{"formula": "TaRh2", "sg": "Cmmm", "case": "(001) in-plane biaxial strain of -0.8%", "xc": "PBEsol", "volume [Å³ per atom]": 14.6}
{"formula": "Cs2Ge2TeSeS4", "sg": "P1", "xc": "r2SCAN+D3(BJ)-ATM", "remark": "doubtful: it includes the strain energy of another functional's geometry", "energy of formation [eV per atom]": -0.76}
{"formula": "Mg3ZnSi4O12", "sg": "C2", "xc": "PBEsol", "remark": "doubtful", "hole mass (harmonic mean over directions) [m_e]": 3.664}
{"formula": "V2Zn5In", "sg": "C222", "xc": "v2-sregTM", "net moment [μB per atom]": 0.62}